{"compound": "YSc4AlN6", "space_group": "Cm", "method": "PBE", "mean Sc–neighbor distance (6 nearest neighbors) [Å]": 2.264, "mean Al–neighbor distance (6 nearest neighbors) [Å]": 2.214}